First-principles data

We ran r2SCAN meta-GGA on SrMn2As2 (I4/mmm, No. 139) and found that its bulk modulus is 51 GPa.
We ran r2SCAN meta-GGA on Mn2Cu (Immm, No. 71) and found that its bulk modulus is 99 GPa.
We ran r2SCAN meta-GGA on FeNi3Si2 (Pmc2_1, No. 26) and found that its bulk modulus is 195 GPa.
When MnCu3 (Pm-3m, No. 221) is calculated with r2SCAN meta-GGA, the bulk modulus is 136 GPa.